Simulation summary

1. AlGaScN3 (space group Imm2), 5 GPa: evGW@r2SCAN theoretical minimum vertical band gap 4.051 eV
2. ZnGa2Te4 (space group R-3m): HSE06+D3(BJ) theoretical bandgap energy 0.62 eV; vs measured: ZnGa2Te4 (defect chalcopyrite (uncertain)): band gap 1.35 eV (298 K)
3. AlZn2AgS4 (space group I-42m): r2SCAN+D4 directional harmonic mean hole mass ⟨1/mh*⟩⁻¹ 0.702 m_e
4. InZn2Hf3 (space group P4/mmm), uniaxially strained by +1% along [001]: GGA-PBEsol lowest zone-center optical phonon frequency (negative if imaginary) 62.32 1/cm
5. antiperovskite InCo3N: GGA-PBEsol net magnetization 0.52 μ_B/atom
6. HgPb3Te4 (space group Pm): TM (remark: doubtful: it includes the strain energy of another functional's geometry) formation energy -0.14 eV atom⁻¹
7. ZnPtNb (space group P-6m2): DFT-LDA average volume per atom 14.7 Å³ per atom
8. MoGeO2 (space group C2/m), in the MoSnO2 lattice: LDA+SOC electronic density of states near the Fermi level (within about 0.4 eV) 0.611 states/eV per atom, highest spin moment of any atom 1.276 μ_B, largest magnitude of the atomic orbital moment μL 0.051 μ_B
9. CoSr3O6 (space group C2/m): r2SCAN+rVV10 formation energy -2.15 eV atom⁻¹
10. Sn2TiO6 (space group P-31m): r²SCAN lowest zone-center optical phonon frequency (negative if imaginary) 83.86 1/cm, average electronic part of the relative permittivity 5.305, direction-averaged n(0) 2.303, birefringence n∥ − n⊥ relative to the optic axis -0.017
11. Ca3GaO (space group Pm-3m), -1.6% biaxial strain in the (001) plane: r²SCAN electronic density of states near the Fermi level (within about 0.2 eV) 0.630 states/eV per atom
12. Au3Sr2Si (space group R-3m): HISS lowest zone-center optical phonon frequency (negative if imaginary) 20.89 1/cm
13. InMg3Ba2 (space group R-3m): HISS lowest zone-center optical phonon frequency (negative if imaginary) 75.94 1/cm
14. HgAg2SiSe3Te (space group Cm), +1.5% isotropic strain within the (001) plane: vdW-DF3-opt2 electronic density of states near the Fermi level (within about 0.2 eV) 0.077 states/eV per atom
15. Zn2CaSi (space group R-3m): PET-MAD-S 1.6 (machine-learned potential) lowest zone-center optical phonon frequency (negative if imaginary) 33.79 1/cm
16. NaLuPo2 (space group R-3m): r2SCAN+D3(BJ)-ATM+SOC formation energy -1.10 eV atom⁻¹
17. In3Al3Fe4Mn2 (space group I4/mmm): r²SCAN (remark: doubtful: it relaxed to a cell whose proportions differ from the given one's by over 8%) average volume per atom 15.2 Å³ per atom
18. SnAu5 (space group R32), 20 GPa: HSE electronic density of states near the Fermi level (within about 0.2 eV) 0.188 states/eV per atom
19. InAlLa2O6 (space group P2_1/c): MACE-MPA-0+D3(BJ) (machine-learned potential) Hill shear modulus 81.04 GPa, E_VRH 210.1 GPa, Poisson's ratio νH in the Hill approximation 0.296, longitudinal sound speed in the polycrystalline material 6.395 km/s, transverse acoustic velocity vT in polycrystalline form 3.442 km/s, Debye temperature (elastic) 492.8 K
20. TiAg2BeSe4 (space group I-42m): r2SCAN+D3(BJ) effective mass of electrons 2.31 m_e
21. Ag2TeI4 (space group I4/m), +0.8% isotropic strain within the (100) plane: SOGGA11-X theoretical minimum vertical band gap 4.061 eV
22. Rb2CsSbF6 (space group R3): r2SCAN+D4 frequency of the highest optical mode at Γ in the computed cell 464.2 1/cm
23. ZnCu2Hf3 (space group P4/mmm): PET-OMat-S (machine-learned potential) average volume per atom 17.3 Å³ per atom
24. ScTiP2 (space group R-3m), at 15 GPa: DFT-LDA theoretical bandgap energy 0.00 eV